the gas-phase reaction Ga(iPr-amd)3 + H2O → Ga(OH)(iPr-amd)2 + HiPr-amd (iPr-amd: N,N'-diisopropylacetamidinato) was studied in transition-state theory on ωB97M-V//PBE0-D3(BJ) (remark: not checked against measurements; the barrier from the reactants' complex may be much higher), where its log10 of the pseudo-first-order rate constant in s⁻¹ at 100 Pa of co-reactant and 200 °C equals -1.6, its log10 of the pseudo-first-order rate constant in s⁻¹ at 100 Pa of co-reactant and 300 °C equals -1.0 and its log10 of the pseudo-first-order rate constant in s⁻¹ at 100 Pa of co-reactant and 400 °C equals -0.5.

the gas-phase reaction CrCp2 + HF → CrCpF + CpH was studied in transition-state theory on CCSD(T)//PBE0-D3(BJ) (remark: not checked against measurements; a ground state's spin is unsure; the program warned about an electronic state; the products need a change of spin; the barrier from the reactants' complex may be much higher), where its log10 of the pseudo-first-order rate constant in s⁻¹ at 100 Pa of co-reactant and 200 °C equals -10.1, its log10 of the pseudo-first-order rate constant in s⁻¹ at 100 Pa of co-reactant and 300 °C equals -7.7 and its log10 of the pseudo-first-order rate constant in s⁻¹ at 100 Pa of co-reactant and 400 °C equals -6.1.

Within transition-state theory on ωB97M-V//PBE0-D3(BJ), the gas-phase reaction Ir(iPr-amd)(CO)2 + NH3 → Ir(NH2)(CO)2 + HiPr-amd (iPr-amd: N,N'-diisopropylacetamidinato) (remark: not checked against measurements; the saddle lies below the separated products; the barrier from the reactants' complex may be much higher) is found to have a log10 of the pseudo-first-order rate constant in s⁻¹ at 100 Pa of co-reactant and 400 °C of -1.2.